First-principles data

r²SCAN on HSE06 geometries gives Ge on Si's site next to interstitial Cu in diamond cubic Si (Fd-3m) (charge 0, spin 1/2, about C2v symmetry, nucleus: Si with 4 Si at 2.36 to 2.39 Å and 1 Cu at 2.71 Å, 2.71 Å from the atom with the most spin) (remark: probably depends on the cell's size) a net spin within the atom's Voronoi cell of 0.011 electrons.
PBEsol on HSE06 geometries predicts that La on Al's site next to Mg on Al's site in alpha-Al2O3 (R-3c) (charge 0, spin 1/2, about C1 symmetry, nucleus: Mg with 6 O at 1.89 to 2.27 Å, part of the defect, 2.27 Å from the atom with the most spin) has a net spin within the atom's Voronoi cell of -0.001 electrons.
r²SCAN on HSE06 geometries gives titanium incorporated on the zirconium sublattice (TiZr) in m-ZrO2 (charge -1, spin 1/2, about C1 symmetry, nucleus: Zr with 7 O at 2.08 to 2.27 Å, 3.45 Å from the atom with the most spin) a net spin within the atom's Voronoi cell of 0.005 electrons.
PBEsol on HSE06 geometries gives Al on Hf's site next to Sn on Hf's site in monoclinic HfO2 (P21/c) (charge 0, spin 1/2, about C1 symmetry, nucleus: Hf with 7 O at 2.03 to 2.28 Å, 2.28 Å from the atom with the most spin) (remark: a lower, rearranged state exists) a net spin within the atom's Voronoi cell of -0.009 electrons.
HSE06 gives gallium incorporated on the silicon sublattice adjacent to beryllium incorporated on the silicon sublattice (GaSi–BeSi) in 4H-SiC (4H polytype, charge 0, spin 1/2, on the hexagonal site of Si and the hexagonal site of Si, about C1 symmetry, nucleus: Si with 4 C at 1.86 to 1.90 Å, 1.86 Å from the atom with the most spin) (remark: not fully relaxed; probably depends on the cell's size) a net spin within the atom's Voronoi cell of -0.001 electrons, a site-projected net spin of s character (PAW sphere) of -0.001 electrons, a local p-channel spin population (PAW-sphere projection) of -0.003 electrons and a Nd↑ − Nd↓ in the atom's PAW sphere of 0.004 electrons.
HSE06 predicts that hydrogen in an interstitial position adjacent to aluminum incorporated on the silicon sublattice (H_i–Al_Si) in zircon-type HfSiO4 (charge -1, spin 1/2, about C1 symmetry, nucleus: Hf with 8 O at 2.11 to 2.27 Å, 4.17 Å from the atom with the most spin) (remark: this charge is never the stable one) has a net spin within the atom's Voronoi cell of 0.006 electrons and a Nd↑ − Nd↓ in the atom's PAW sphere of 0.005 electrons.
DD-PBE0 on HSE06 geometries predicts that La on Zr's site next to Ti on Hf's site in HfZrO4 (Pc) (polar orthorhombic phase, Hf and Zr in alternate (001) planes, charge 0, spin 1/2, about C1 symmetry, nucleus: Ti with 7 O at 1.82 to 2.59 Å, part of the defect, 2.59 Å from the atom with the most spin) (remark: a lower, rearranged state exists) has a net spin within the atom's Voronoi cell of -0.024 electrons.
HSE06 gives chromium incorporated on the silicon sublattice (CrSi) in Si2N2O (Cmc21) (charge -2, spin 2, about C1 symmetry, nucleus: Si with 1 O at 1.65 Å and 3 N at 1.65 to 1.76 Å, 3.03 Å from the atom with the most spin) a net spin within the atom's Voronoi cell of 0.013 electrons, a site-projected net spin of s character (PAW sphere) of 0.002 electrons, a local p-channel spin population (PAW-sphere projection) of 0.004 electrons and a Nd↑ − Nd↓ in the atom's PAW sphere of 0.003 electrons.